Within r2SCAN+rVV10, a Cl atom (bonded to Si; one of 3 alike) of intact adsorbed SiCl4 on clean β-Si3N4(10-10) surface (at a coverage of 0.76/nm²) (remark: at best metastable, as a reacted form is lower) is found to have a bond length Cl-Si of 2.00 Å and a height above the adsorbate-free surface's top heavy atom of 3.0 Å.